Task: estimate the r²SCAN+rVV10 result for Si2Cl6 adsorbed on amorphous SiO2 with 4.1 Si-CH3 per nm² (coverage 0.69 per nm², intact) (remark: one small patch, and a learned potential made the glass).
Answer: minimum non-bonding separation of adsorbate Cl from surface O 3.24 Å, largest change in Si-Cl bond length on adsorption -0.007 Å and maximum change in Si–Si bond length upon adsorption 0.004 Å